crystal; symmetry; case; method; remark; result
Ag2In3Sn2; C2/m; (110) surface plane, 8.4 Å thick; SG4; doubtful; DOS within ~0.2 eV of EF 0.383 states/eV per atom
Hf4ZnAlN2; P-6m2; (11-20) surface plane, 4.8 Å thick; hybrid DFT (HSE06); -; electron work function 3.59 eV
Sc5Ru4Ga; P4/mmm; (101) surface plane, 9.4 Å thick; vdW-DF2; -; electron work function 3.97 eV
titanium(IV) selenide; P6_3/mmc; sheet, 2-layer stack; HSE06+D3(BJ); -; DOS within ~0.2 eV of EF 0.181 states/eV per atom